DFT results

compound, symmetry, system, functional, remark, result
PtCu4, R-3m, -, EAM (force field), -, elastic constant C44 37.25 GPa; Poisson's ratio (Hill average) 0.365; longitudinal speed of sound in a polycrystal 3.970 km/s; transverse speed of sound in a polycrystal 1.830 km/s; elastic Debye temperature 266.3 K
Ca2 Fe1 Mo1 Si2, P-4m2, under 6 GPa, r2SCAN+rVV10, -, net magnetic moment 0.39 μB per atom
Nb1 S7 Se1 W3, Pm, -1% equibiaxial strain in (001), LDA, "doubtful: the average over energy may be far from the value at the Fermi level itself, and can even change the other way", density of states within about 0.4 eV of the Fermi level 0.238 states/eV per atom
Li1 Nb1 S3, C2/m, -, PBE, -, hole mass (harmonic mean over directions) 0.365 m_e
Co2NiPt, I4/mmm, -, PET-OMat-S (machine-learned potential), -, volume 12.2 Å³ per atom
Mn2 O8 Pb2 Sn1, C2, -, r2SCAN, -, net magnetic moment 0.31 μB per atom
La1 Li1 O6 Sn2, P4/mmm, -, MACE-MPA-0 (machine-learned potential), -, shear modulus (Hill average) 72.31 GPa; Young's modulus (Hill average) 187.1 GPa; elastic constant C11 283.2 GPa; elastic constant C12 72.72 GPa; elastic constant C13 96.36 GPa; elastic constant C33 262.6 GPa
AgTi2MnF10, Fddd, -, PBE+U, -, formation energy -3.23 eV per atom
ordered In0.5Ga1.5O3, Cm, -, PW91, -, mean electron effective mass 0.20 electron masses
N1 V2, I4_1/amd, -, PBEsol, -, volume 10.4 Å³ per atom
RbTlF4, P4/mbm, -, PBE, -, theoretical smallest direct gap 2.755 eV
B2 YZn, Pm-3m, -, r2SCAN, -, density of states within about 0.2 eV of the Fermi level 0.911 states/eV per atom; mean Fermi velocity 3.816 10⁵ m/s
ordered CdS0.5Se0.5, P3m1, -, PBEsol, -, density 5.264 g/cm³; mean distance to the nearest neighbour 2.555 Å; lattice constant a 4.216 Å; lattice constant c 6.884 Å; mean distance from the Cd site to its 4 nearest neighbours 2.583 Å
Pt1 Si1 Zr1, P4_222, "ε_[100] = +1%, uniaxial", r2SCAN, -, density of states within about 0.4 eV of the Fermi level 0.590 states/eV per atom
Cs4 Hf1 I12 Sn1, R-3m, -, PBE, -, mean electron effective mass 0.44 electron masses
I2 Mg1, P4_2/nmc, -, r2SCAN+D3(BJ), doubtful, hole mass (harmonic mean over directions) 1.750 m_e